First-principles data

Task: estimate the optPBE-vdW result for trigonal Li3AgLu4Te8 (space group #164).
Answer: volume 28.2 Å³ per atom

Q: What does PET-OMat-S (machine-learned potential) give for orthorhombic Cu2CrSiSe4 (space group #31) ((100) plane strained biaxially by +1.2%)?
A: The volume is 22.3 Å³ per atom.